{"compound": "ZrTa2C3", "space_group": "P2_1/m, monoclinic", "system": "[001] axis strained uniaxially by -0.5%", "method": "r²SCAN", "calculated Eg [eV]": 0.00}
{"compound": "TaWSe2Te2", "space_group": "P-6m2, hexagonal", "method": "PBE", "remark": "doubtful: it includes the strain energy of another functional's geometry", "formation enthalpy [eV per atom]": -0.41}
{"compound": "yttrium niobate", "space_group": "P-4m2, tetragonal", "method": "PBEsol", "remark": "doubtful", "electron effective mass m* [m_e]": 0.62}
{"compound": "Au2PbSb2", "space_group": "Cmcm, orthorhombic", "method": "optB88-vdW", "atomic volume [Å^3/atom]": 33.1}